compound; space group; case; theory; remark; energy of formation [eV]
Ag2Te2Se; P-1; neutral Te vacancy (3-fold site), 30-atom cell, from the pure elements; DFT-PBEsol; -; 0.71
In2BiSbTe4; P2/m; neutral In vacancy (site 2 of 2), 32-atom cell, from the pure elements; DFT (LDA); doubtful; 0.34
TaMo3S7Se; P3m1; neutral Se vacancy, 48-atom cell, from the pure elements; HSE06+D3(BJ); doubtful: it includes the strain energy of another functional's geometry; 3.56
In2CuSe3Cl; P1; neutral In vacancy defect (site 2 of 2), supercell size: 35 atoms, reference: pure elements; DFT-PBEsol; -; 2.23
Cu6PdRh; P4/mmm; neutral Pd vacancy defect, supercell size: 32 atoms, reference: pure elements; MACE-MPA-0 (machine-learned potential); -; 1.71
PbPt5Si; P4/mmm; neutral native Pb interstitial, supercell size: 28 atoms, reference: pure elements; DFT (LDA); doubtful: it includes the strain energy of another functional's geometry; 2.96
CuHf5Sb3; P63/mcm; neutral Hf-on-Sb antisite, supercell size: 36 atoms, reference: pure elements; r2SCAN+D3(BJ)-ATM; doubtful: it includes the strain energy of another functional's geometry; 1.91
AuCa2Sr2; C2/m; neutral Ca vacancy defect (site 2 of 2), supercell size: 30 atoms, reference: pure elements; vdW-DF-C09; doubtful: it includes the strain energy of another functional's geometry; 1.61
Ga2AlNAs2; Cm; neutral As vacancy (next to 1 Al and 3 Ga), 36-atom cell, from the pure elements; hybrid DFT (HSE06); doubtful: it includes the strain energy of another functional's geometry; 3.19
Co4MoTi5; P4/mmm; neutral Ti vacancy defect (site 1 of 3), supercell size: 40 atoms, reference: pure elements; r2SCAN+rVV10; -; 2.51
HgCd3Mg2Te6; P-4m2; neutral native Mg interstitial, supercell size: 24 atoms, reference: pure elements; DFT-PBEsol; doubtful; -0.31
Al3In3As2Sb4; Cm; neutral Al vacancy defect (next to 1 As and 3 Sb), supercell size: 36 atoms, reference: pure elements; DFT (r2SCAN); doubtful; 1.89
Hf3Zr2C2N3; Cm; neutral Zr vacancy (next to 6 N), 30-atom cell, from the pure elements; hybrid DFT (HSE06); doubtful: it includes the strain energy of another functional's geometry; 3.35
Al5As3Se3; Pm; neutral Al vacancy (next to 4 As), 33-atom cell, from the pure elements; DFT (r2SCAN); -; 4.61
Ga3In4P6As; Cm; neutral P vacancy defect (site 3 of 6), supercell size: 42 atoms, reference: pure elements; PET-OMat-S (machine-learned potential); doubtful; 2.89
ordered MoP1.5As0.5; Cm; neutral As vacancy defect, supercell size: 36 atoms, reference: pure elements; hybrid DFT (HSE06); doubtful: it includes the strain energy of another functional's geometry; 3.39
BiIn2Ni2; P3m1; neutral Ni-on-Bi antisite, supercell size: 30 atoms, reference: pure elements; DFT (r2SCAN); -; -0.23
Pd2CuAs; Fm-3m; neutral Pd-on-As antisite, 32-atom cell, from the pure elements; MACE-MPA-0 (machine-learned potential); -; -0.11
SnPbSeTe; P2/m; neutral Te-on-Sn antisite, supercell size: 32 atoms, reference: pure elements; PET-MAD-S 1.6 (machine-learned potential); -; 1.36
ZrSSe; P2/m; neutral S-on-Se antisite, supercell size: 24 atoms, reference: pure elements; rVV10; -; -0.58
GaNi4La2Si3; P-4m2; neutral La-on-Ni antisite (site 3 of 3), supercell size: 30 atoms, reference: pure elements; TM; doubtful: it includes the strain energy of another functional's geometry; 2.47
InSc4Y2N7; C2/m; neutral N vacancy defect (next to 5 Sc and 1 Y), supercell size: 42 atoms, reference: pure elements; DFT (LDA); doubtful: it includes the strain energy of another functional's geometry; 3.97
ordered GaP0.25As0.75; P3m1; neutral P-on-Ga antisite (site 7 of 8), supercell size: 48 atoms, reference: pure elements; hybrid DFT (HSE06); doubtful: it includes the strain energy of another functional's geometry; 2.97
NbZr3C2N2; R-3m; neutral Zr vacancy defect (next to 3 C and 3 N), supercell size: 32 atoms, reference: pure elements; vdW-DF2; doubtful: it includes the strain energy of another functional's geometry; 3.17
ordered NbAs0.25P0.75; Pc; neutral As vacancy defect, supercell size: 32 atoms, reference: pure elements; vdW-DF3-opt2; doubtful: it includes the strain energy of another functional's geometry; 3.87
SnRhHf; P-62c; neutral O interstitial defect, supercell size: 36 atoms, reference: pure elements; DFT-PBEsol; -; -3.05
CdHg6SeTe6; Imm2; neutral Cd-on-Te antisite (site 1 of 3), 28-atom cell, from the pure elements; DFT (r2SCAN); doubtful; 1.73
Ta3Zr2C5; I4/mmm; neutral Ta vacancy defect (site 2 of 2), supercell size: 50 atoms, reference: pure elements; DFT-PBEsol; -; 4.64
ordered InP0.5Sb0.5; P3m1; neutral In-on-P antisite (site 2 of 3), supercell size: 36 atoms, reference: pure elements; BEEF-vdW; doubtful: it includes the strain energy of another functional's geometry; 1.98
Cd3ZnS2Se2; Amm2; neutral Se vacancy, 32-atom cell, from the pure elements; hybrid DFT (HSE06); doubtful: it includes the strain energy of another functional's geometry; 2.72
SnYMg14; P-6m2; neutral Y-on-Mg antisite (next to 10 Mg and 2 Y), supercell size: 32 atoms, reference: pure elements; hybrid DFT (HSE06); doubtful: it includes the strain energy of another functional's geometry; 0.23
Ni3Cu; Cmmm; neutral Cu vacancy, 32-atom cell, Ni-rich; DFT (r2SCAN); doubtful; 1.56